DFT results

According to PBEsol, Al5In3 (Amm2) (remark: doubtful: the cell and its end members may not have kept one structure) has an energy of mixing from Al and In in the P63/mmc structure of 150.9 meV/atom.